{"compound": "ZrHF₃ + H₂ → ZrH₂F₂ + HF (gas-phase protonolysis)", "method": "ωB97X-D3(BJ)", "Zr-H distance (new bond in the first product) [Å]": 1.85, "Zr-H Mayer bond order (new bond in the first product)": 0.96, "Hirshfeld charge on the Zr in the first product [e]": 0.87, "H-F distance (new bond in the second product) [Å]": 0.93, "H-F Mayer bond order (new bond in the second product)": 0.97}
{"compound": "gas-phase ligand exchange between ZrF₄ and GeH₄ to form ZrHF₃ and GeH₃F", "method": "ωB97X-D3(BJ)", "Zr-H distance (new bond in the first product) [Å]": 1.85, "Zr-H Mayer bond order (new bond in the first product)": 0.97, "Hirshfeld charge on the Zr in the first product [e]": 0.95, "Ge-F distance (new bond in the second product) [Å]": 1.75, "Ge-F Mayer bond order (new bond in the second product)": 0.92, "Hirshfeld charge on the Ge in the second product [e]": 0.41}